Computed values

a mean-field microkinetic model on r2SCAN+rVV10//rev-vdW-DF2 (worse than guessing on published processes) gives thermal ALD of Mo on Mo(110) from Mo(CO)6, then CH3CH2OH (doses: 10 Pa for 2 s then 100 Pa for 10 s, with 5 s purges) (remark: this model missed its lab check; the model has no sink for the precursor's carbon, so any that stays limits growth; saturation is unsure, as dense layers rebuild the surface; unlimited, CVD-like growth from an endless supply of gas, with solid C favoured) a net growth per cycle (GPC) of Mo at 300 °C of 0.59 atoms/nm².